parallel bilayer of MoSe2 on WSe2 midway between AbA BcB and AbA CaC stacking, atomic planes listed from the bottom, A/B/C for anions, layers strained to share one in-plane unit cell / optB86b-vdW (remark: not checked against measurements) / out-of-plane potential difference (top minus bottom, in vacuum): -35.1 mV
an antiparallel bilayer of ZrS2 on H-MoTe2 in AbA CbA stacking, sites lettered from the bottom, anions in capitals, strained to a common lattice / optB86b-vdW (remark: not checked against measurements; rough, as the gap is nearly or fully closed) / out-of-plane potential difference (top minus bottom, in vacuum): -480.4 mV / interlayer shear mode frequency in the rigid-layer approximation: 19.9 cm⁻¹ / rigid-layer LBM frequency: 34.5 cm⁻¹
a bilayer of α-In2Se3-type Ga2Se3 (fourfold side down) in AbBcA BaAcB stacking, sites lettered from the bottom, anions in capitals / optB86b-vdW (remark: not checked against measurements; rough, as the gap is nearly or fully closed) / out-of-plane potential difference (top minus bottom, in vacuum): -2007.0 mV / interlayer shear mode frequency in the rigid-layer approximation: 12.6 cm⁻¹ / rigid-layer LBM frequency: 22.9 cm⁻¹
AbbA BaC structure of the antiparallel (AP) bilayer with ZrSe<sub>2</sub> above GaSe, atomic planes listed from the bottom, A/B/C for anions, layers strained to share one in-plane unit cell / HSE06-D3(BJ) on r2SCAN+rVV10 geometries (remark: not checked against measurements) / out-of-plane potential difference (top minus bottom, in vacuum): -7.6 mV
5-layer stack of MoS2 in AbA CaC BcB CaC AcA stacking, bottom-up stacking notation, uppercase anions / HSE06-D3(BJ) on r2SCAN+rVV10 geometries (remark: not checked against measurements) / out-of-plane potential difference (top minus bottom, in vacuum): 50.7 mV / P_2D (out of plane, positive upward): 0.449 pC/m
an antiparallel bilayer of ZrSe2 in AbC AcB stacking, at +2% biaxial strain, sites lettered from the bottom, anions in capitals / optB86b-vdW (remark: not checked against measurements) / out-of-plane potential difference (top minus bottom, in vacuum): 69.7 mV / interlayer shear mode frequency in the rigid-layer approximation: 13.5 cm⁻¹ / rigid-layer LBM frequency: 31.6 cm⁻¹ / site-averaged interlayer electrostatic potential difference φ<sub>upper</sub> − φ<sub>lower</sub>: 59.1 mV
WSSe/MoSe<sub>2</sub> heterobilayer with AbA CaC stacking (WSSe on top, S-W-Se from bottom to top), atomic planes listed from the bottom, A/B/C for anions, layers strained to share one in-plane unit cell / optB86b-vdW (remark: not checked against measurements) / out-of-plane potential difference (top minus bottom, in vacuum): 722.3 mV / interlayer shear mode frequency in the rigid-layer approximation: 15.8 cm⁻¹ / rigid-layer LBM frequency: 28.2 cm⁻¹
antiparallel SnSe<sub>2</sub> homobilayer with the stacking sequence AbC AcB, ε<sub>biaxial</sub> = +2%, registry given bottom first, anions in caps / optB86b-vdW (remark: not checked against measurements) / out-of-plane potential difference (top minus bottom, in vacuum): 36.8 mV / interlayer shear mode frequency in the rigid-layer approximation: 20.0 cm⁻¹ / rigid-layer LBM frequency: 27.9 cm⁻¹ / site-averaged interlayer electrostatic potential difference φ<sub>upper</sub> − φ<sub>lower</sub>: 41.4 mV